DFT results

At the DFT (r2SCAN) level, neutral v_Ag in tetragonal Zr₂AgIn (I4/mmm) (32-atom host supercell) shows a DOS within ~0.4 eV of EF of 0.943 states/eV per atom.
According to DFT (PBEsol), Pt substituting for Au (next to 2 Au and 10 Cu) in Au3Cu13 (Amm2) (1 in 6) has a DOS within ~0.4 eV of EF of 0.300 states/eV per atom.
At the DFT (LDA) level, orthorhombic Nb₄Ni₃Pt (Fmm2) shows a DOS within ~0.4 eV of EF of 0.981 states/eV per atom.
At the r2SCAN+SOC level, neutral Cu_In (10-fold site) in tetragonal CuIn₂ (I4₁/acd) (24-atom host supercell) shows a DOS within ~0.4 eV of EF of 0.305 states/eV per atom.
At the OFR2 level, hexagonal CaNi₂Zn₃ (P6/mmm) shows a DOS within ~0.4 eV of EF of 0.490 states/eV per atom.
At the hybrid DFT (HSE06) level, monoclinic AlGaIn₆N₆As₂ (Cm) shows a DOS within ~0.4 eV of EF of 0.055 states/eV per atom.
At the DFT (PBEsol) level, neutral Fe_Ni in tetragonal Fe₄CoPd₂Ni (P4/mmm) (32-atom host supercell) shows a DOS within ~0.4 eV of EF of 0.988 states/eV per atom, a spin polarization P close to the Fermi level of -42.10 %, a total spin moment ms of the cell of 56.53 μ_B and a largest on-site spin moment of 2.738 μ_B.
According to DFT (PBEsol), trigonal Zr₂Ta₂AlC₃ (P3m1) has a DOS within ~0.4 eV of EF of 0.335 states/eV per atom.
According to SCAN, RuPt2O6 (P-31m) has a DOS within ~0.4 eV of EF of 0.297 states/eV per atom, a spin polarization P close to the Fermi level of -90.21 % and a largest on-site spin moment of 1.393 μ_B.
According to vdW-DF, Fe_Ti in β-Ti₃Au (Pm3̄n) (1 in every 24 substituted) has a DOS within ~0.4 eV of EF of 1.083 states/eV per atom, a spin polarization P close to the Fermi level of 0.06 %, a total spin moment ms of the cell of 0.622 μ_B and a largest on-site spin moment of 1.651 μ_B.
At the HSE12 level, Zn_Ag in tetragonal AgCu₃ (P4/mmm) (25% Zn doping) shows a DOS within ~0.4 eV of EF of 0.197 states/eV per atom.
At the DFT (r2SCAN) level, Sb_As (site 1 of 2) in monoclinic Ga₃NPAs (Cm) (1 in every 6 substituted) shows a DOS within ~0.4 eV of EF of 0.031 states/eV per atom.
At the TM level, O_N (next to 3 Mo and 3 Zr) in orthorhombic ZrMoN₂ (Pnma) (1 in every 16 substituted) shows a DOS within ~0.4 eV of EF of 0.304 states/eV per atom.
At the DFT (PBEsol) level, cubic RhPtCuAl (F4̄3m) shows a DOS within ~0.4 eV of EF of 0.432 states/eV per atom.
According to r2SCAN+rVV10, neutral v_Te (site 2 of 8) in triclinic WTiMo₂Te₈ (P1) (24-atom host supercell) has a DOS within ~0.4 eV of EF of 0.205 states/eV per atom.
According to hybrid DFT (HSE06), Hf_Sc (next to 6 Cl) in rhombohedral Sc₇BCl₁₂ (R3̄) (1 in every 14 substituted) has a DOS within ~0.4 eV of EF of 0.266 states/eV per atom.
At the optPBE-vdW level, monoclinic Ta₆WMo₅ (C2/m) shows a DOS within ~0.4 eV of EF of 0.731 states/eV per atom.
According to DFT (PBEsol), neutral v_Nb (site 2 of 4) in orthorhombic Nb₃As₂P (Imm2) (36-atom host supercell) has a DOS within ~0.4 eV of EF of 0.479 states/eV per atom.
According to AM05, a neutral Al vacancy (site 3 of 6) in Ru3CuAl6 (Amm2) (30-atom cell) has a DOS within ~0.4 eV of EF of 0.388 states/eV per atom.
According to hybrid DFT (HSE06), a neutral Mg vacancy in Ba3Mg2In7 (C2/m) (36-atom cell) has a DOS within ~0.4 eV of EF of 0.409 states/eV per atom.
According to DFT (r2SCAN), Li_Ag (site 1 of 3) in orthorhombic Sr₂Ag₄SnGe₃ (C222) (1 in every 12 substituted) has a DOS within ~0.4 eV of EF of 0.404 states/eV per atom.
At the N12 level, Hg_In in hexagonal V₄InC₂Sb (P6̄m2) (1 in every 4 substituted) shows a DOS within ~0.4 eV of EF of 0.830 states/eV per atom.
According to r2SCAN-L, trigonal BaSi₂ has a DOS within ~0.4 eV of EF of 0.295 states/eV per atom.
According to DFT (LDA), orthorhombic Cu₄Sn₃Bi (Pmm2) has a DOS within ~0.4 eV of EF of 0.357 states/eV per atom.